1. gas-phase reaction AlCl3(NHMe2) → AlCl3 + HNMe2: ωB97M(2)//PBE0-D3(BJ) (remark: this method missed its lab check) bond-breaking enthalpy at 298 K 183.2 kJ/mol
2. Ba-substituted perovskite SrTiO3 (4 Ba on Sr sites per 8 formula units), one quasi-random cell, (001) film clamped to the lattice of SrRuO3, space group P42mc, pseudocubic axes a ≤ b: DFT-LDA (remark: not checked against measurements; for one orientation of the dopants) a-axis lattice constant 3.864 angstrom, unit-cell edge length b 3.864 angstrom, lattice parameter c 3.948 angstrom, V/f.u. 58.95 Å^3, average cation–anion–cation bond angle between linked octahedra 174.8 deg
3. cubic molybdenum [Im-3m, No. 229], impurity-diffusion jump of one palladium atom into a neighboring molybdenum vacancy, 2.73 Å jump with fractional vector 0.5, 0.5, 0.5: DFT (PBEsol) (remark: not checked against measurements) migration barrier 0.74 eV
4. (2×1)-reconstructed Ge(100) surface with each dimer capped by one OH and one H and all OH on the same side of the row, band of the Hf-Cl stretch of Cl bonded to Hf (the higher in wavenumber of 2 such; one mode per cell) at the reacting site after the step O-H* + HfCl4 → O-HfCl3* + HCl, 1.3 nm² cell: r²SCAN+rVV10 (remark: the product may have lower forms) mean length of the bonds involved in the stretch 2.329 angstrom, Cartesian IFC between the bonded atoms in the bond direction 14.6 eV/Å², proportion of the band due to the named motion 78 %
5. Langmuir–Hinshelwood step MoI* + H* → Mo* + HI* on Si-terminated tetragonal MoSi2(112): harmonic transition-state theory on r²SCAN+rVV10//rev-vdW-DF2 (remark: the same calculation in rev-vdW-DF2 missed its lab check on barriers) log10 k_fwd (s⁻¹ per site, unit coverages) at 200 °C -15.4, log10 k_fwd (s⁻¹ per site, unit coverages) at 300 °C -10.5, log10 k_fwd (s⁻¹ per site, unit coverages) at 400 °C -7.0, log10 of the site-normalized backward rate constant in s⁻¹ at unit coverages, 300 °C 12.4
6. 4H-carborundum, N_C–C_Si center, 4H polytype, charge +1, on the Si site with 4 C at 1.88 to 1.89 Å and the C site with 4 Si at 1.88 to 1.90 Å, atom: C with 3 C at 1.53 Å, part of the defect: HSE06 ΔSCF on r²SCAN geometries (remark: such values missed their lab check) C 1s XPS chemical shift vs. the mean of all carbon sites in the defect-free crystal 4.13 eV
7. amorphous oxide of Ga and Zn in the atomic ratio 5:1, O atom (bonded to 3 Ga; 3.70 Å from the defect) at interstitial H (charge +1; as a hydroxyl; nearest metals Ga at 2.5 Å, Ga at 2.5 Å, Zn at 2.5 Å, Zn at 2.5 Å and Ga at 2.6 Å): r2SCAN meta-GGA (remark: not checked against measurements; a learned potential made the glass; includes a lasting rearrangement of the glass; without the cell's charged background, about 0.2 eV higher per unit of positive charge; with the core hole its sign may differ) initial-state contribution to the O 1s binding energy shift from the average over O atoms in the defect-free film 0.16 eV, initial-state ΔBE(O 1s) vs. the same atom without the defect 0.04 eV
8. two-atom system of uncharged Y and Ta in free space, lowest electronic state found, positive if the Ta end is positive: scalar-relativistic r²SCAN net electric dipole at a pair distance of 0.8 Å -1.11 D, net electric dipole at a pair distance of 0.9 Å -0.57 D, net electric dipole at a pair distance of 1 Å -0.36 D, net electric dipole at a pair distance of 1.1 Å -0.39 D, net electric dipole at a pair distance of 1.2 Å -0.40 D, net electric dipole at a pair distance of 1.3 Å -0.41 D